Calculations on Ba2CaNi3F12 in R-3m with r2SCAN+U and HSE06 (remark: has imaginary modes) yield an electronic permittivity of 2.35, a refractive index of 1.53, a birefringence of 0.014, a reflectance below the gap of 0.044, an electronic polarisability of 18.7 Å³ per formula unit and a highest polar longitudinal frequency of 544 cm-1. Calculations on RuOF3 in P212121 with r2SCAN and HSE06 yield an electronic permittivity of 6.30, an ionic permittivity of 3.19, a refractive index of 2.51, a birefringence of 1.359, a reflectance below the gap of 0.185 and an electronic polarisability of 9.19 Å³ per formula unit. With HSE06, we obtain for Na2LiAlP2 in Cmce an electronic permittivity of 6.07, a refractive index of 2.46, a birefringence of 0.246, a reflectance below the gap of 0.179 and an electronic polarisability of 16.9 Å³ per formula unit. Calculations on Be2(BO3)F in R-3c with r²SCAN yield an electronic permittivity of 2.21, an ionic permittivity of 1.89, a refractive index of 1.49, a birefringence of 0.112, a reflectance below the gap of 0.038 and an electronic polarisability of 4.88 Å³ per formula unit. Calculations on SrV2F12 in P-4m2 with r2SCAN and r2SCAN+rVV10 (remark: has imaginary modes) yield an electronic permittivity of 2.32, a refractive index of 1.52, a birefringence of 0.014, a reflectance below the gap of 0.043, an electronic polarisability of 16.0 Å³ per formula unit and a highest polar longitudinal frequency of 825 cm-1. Calculations on Nd3UO6Cl3 in P63/m with r²SCAN yield an electronic permittivity of 4.68, an ionic permittivity of 15.8, a refractive index of 2.16, a birefringence of 0.051, a reflectance below the gap of 0.135 and an electronic polarisability of 28.0 Å³ per formula unit. Calculations on BaLaAuTeSe2 in Cmcm with r2SCAN and r2SCAN+rVV10 yield an electronic permittivity of 7.22, an ionic permittivity of 8.73, a refractive index of 2.69, a birefringence of 0.255, a reflectance below the gap of 0.209 and an electronic polarisability of 29.8 Å³ per formula unit. With r²SCAN, we obtain for YScO2(O2) in Cm an electronic permittivity of 4.19, an ionic permittivity of 8.66, a refractive index of 2.05, a birefringence of 0.171, a reflectance below the gap of 0.118 and an electronic polarisability of 8.66 Å³ per formula unit. Calculations on Ba6Ni5O15 in R32 with PBEsol+U yield an electronic permittivity of 6.21, an ionic permittivity of 13.3, a refractive index of 2.49, a birefringence of 0.460, a reflectance below the gap of 0.183 and an electronic polarisability of 53.6 Å³ per formula unit. Calculations on monoclinic bismuth iron molybdate with r2SCAN+U and HSE06 yield an electronic permittivity of 5.10, an ionic permittivity of 21.2, a refractive index of 2.26, a birefringence of 0.097, a reflectance below the gap of 0.149 and an electronic polarisability of 34.3 Å³ per formula unit. With HSE06, we obtain for alpha-PbO2-type tin dioxide an electronic permittivity of 4.00, a refractive index of 2.00, a birefringence of 0.045, a reflectance below the gap of 0.111 and an electronic polarisability of 4.25 Å³ per formula unit. Measurements on SnO2 (P42/mnm) find an electronic permittivity of 4.1 (approximate value) and a refractive index of 2.09 (at 589 nm). Measurements on SnO2 (cassiterite (tetragonal), P42/mnm) find a size of the birefringence of 0.096. Calculations on KLaP2S6 in P21/c with HSE06 yield an electronic permittivity of 4.51, a refractive index of 2.12, a birefringence of 0.183, a reflectance below the gap of 0.130 and an electronic polarisability of 31.9 Å³ per formula unit.